DFT results

- Al-Ag compound AlAg (No. 123): LAK (remark: doubtful: it includes the strain energy of another functional's geometry) alloy formation energy referenced to the Fm-3m phases of aluminum and silver 123.8 meV per atom